DFT results

Crystal, Space group, Functional, Result
intermetallic Hf3CuBi, No. 12, DFT (r2SCAN), absorption of a small sphere in water (400 to 700 nm) 15 μm²/μm³; absorption of a small sphere in water (700 to 1350 nm) 5.1 μm²/μm³
Mn2RuRh9, P4/mmm, DFT (r2SCAN), mean Bader charge (Mn) 0.90 e; mean Bader charge (Ru) 0.25 e; mean Bader charge (Rh) -0.23 e
intermetallic PtAu3, No. 139, DFT (r2SCAN), states at Fermi level with spin-orbit coupling 0.31 per eV per atom
lanthanum nickel germanide La11Ni4Ge6, No. 12, DFT (r2SCAN), mean Bader charge (La) 1.24 e; mean Bader charge (Ni) -0.87 e; mean Bader charge (Ge) -1.69 e
Al2GeCl8, No. 12, r2SCAN+rVV10, distance to the next valence band 0.57 eV
CaRh2SiP, I4mm, DFT (r2SCAN), states at the Fermi level 0.54 per eV per atom
ZrTa14W, Cmmm, DFT (r2SCAN), interband ε2 (3 eV) 15; interband ε2 (5 eV) 14
intermetallic Zr2FeCo3, No. 166, DFT (r2SCAN), field gradient Vzz (Zr) 1.12 ×10²¹ V/m²; field gradient's asymmetry (Zr) 0.00; quadrupole coupling size (Zr) 4.78 MHz; highest NQR line (Zr) 1.43 MHz; field gradient Vzz (Fe) -1.30 ×10²¹ V/m²; field gradient's asymmetry (Fe) 0.00
barium calcium ruthenium oxide Ba2CaRuO6, No. 225, DFT (r2SCAN), nearest neighbours (Ru–O) 1.91 Å; nearest neighbours (Ca–O) 2.26 Å; nearest neighbours (Ba–O) 2.95 Å
HfNbCAs, No. 186, DFT (r2SCAN), interband ε2 (0.5 eV) 56; interband ε2 (0.75 eV) 44; interband ε2 (1 eV) 37; interband ε2 (1.25 eV) 32; interband ε2 (1.5 eV) 28; interband ε2 (2 eV) 17
ZnFe(PO4)2, No. 11, r2SCAN+U, nearest neighbours (P–O) 1.51 Å; nearest neighbours (Fe–O) 1.91 Å; nearest neighbours (Zn–O) 1.93 Å
C14H12CdO8S, No. 13, r2SCAN+rVV10, "electrons per atom (filled shells, O 2p) 4.9; band centre from the valence band top (filled shells, O 2p) -3.00 eV; electrons per atom (filled shells, S 3p) 1.8; band centre from the valence band top (filled shells, S 3p) -6.54 eV"